We ran r2SCAN+rVV10 on the band of the antisymmetric C-H stretch of CH3 bonded to O (2 modes per cell) at the reacting site after the step O-H* + Hf(MeCp)2Me(OMe) → O-Hf(MeCp)2(OMe)* + CH4 on (101) surface of α-cristobalite SiO₂ with 4.9 Q³ silanols/nm² (simulation cell of 1.6 nm²) (remark: not checked against measurements; the product may have lower forms) and found that its infrared intensity (per cell, field normal to the surface) is 7.3 km/mol.

We ran rev-vdW-DF2 on the band of the bend of CH bonded to C and Si (the 3rd highest in wavenumber of 3 such; one mode per cell) at the reacting site after the step C2H2(g) → C2H2* (at the two atoms of one dimer (bare Si and bare Si)) on Si(001)-(2×1) surface terminated with hydrogen except at the reaction site (simulation cell of 2.4 nm²) (remark: not checked against measurements; the product may have lower forms) and found that its infrared intensity (per cell, field normal to the surface) is 0.2 km/mol.

We ran DFT-PBEsol on the band of the N-H stretch of hydrogen-bonded NH bonded to two Si (2 modes per cell) at the reacting site after the step N-H* + SiMe2(NMe2)2 → N-SiMe(NMe2)2* + CH4 on (0001) surface of β-Si₃N₄ bearing 6.0 NH₂ and 6.0 NH per square nanometer (simulation cell of 1.5 nm²) (remark: not checked against measurements; the product may have lower forms) and found that its infrared intensity (per cell, field normal to the surface) is 62 km/mol.

When the band of the antisymmetric Si-C stretch of CH3 bonded to Si (mixed with the rock of CH3 bonded to Si; one mode per cell) at the reacting site after the step SiMe3(NMe2) → SiMe3* + NMe2* on bare AlN(10-10) (simulation cell of 0.9 nm²) is calculated with DFT-PBEsol (remark: not checked against measurements; the product may have lower forms; rough, from few k-points), the infrared intensity (per cell, summed over both in-plane directions) is 37 km/mol.